Simulation summary

wurtzite gallium nitride, Si_N, neutral, 1 unpaired electron / r²SCAN / off-centre shift of silicon relative to the lattice site 0.05 angstrom